DFT results

tetragonal Y-Co-Ga compound YCoGa5 (space group P4/mmm, No. 123), Ni_Co defect, 1 in 4 by DFT-LDA => DOS near EF (about ±0.4 eV) 0.359 states/eV per atom